V2SiO5 [Fddd], temperature: 600 by Boltzmann equation in the hybrid HSE06 => mean width of the phonons, as a share of their frequency, at 600 K by the Boltzmann equation in HSE06 2.79 %, share of the lattice thermal conductivity that is tunnelling between modes at 600 K by the Boltzmann equation in HSE06 14.91 %
Mg₂Cr₂VO₁₄P₃ [P1], temperature: 600 by Boltzmann equation in the hybrid HSE06 => mean width of the phonons, as a share of their frequency, at 600 K by the Boltzmann equation in HSE06 3.23 %, share of the lattice thermal conductivity that is tunnelling between modes at 600 K by the Boltzmann equation in HSE06 28.55 %